DFT results

- titanium ruthenium oxide TiRuO$_4$ [#65]: r2SCAN meta-GGA largest atomic moment 1.05 μB, magnetisation 0.00 T, size of the spin polarisation at Fermi level 0.00 %, lead of parallel spins over the best other order -84 meV per magnetic atom
- sodium gadolinium oxide NaGd$_2$O$_2$ [#139]: r²SCAN+rVV10 density 4.85 g/cm³, energy above competing phases 114 meV/atom, cohesive energy 5.48 eV/atom, states at Fermi level 0.25 per eV per atom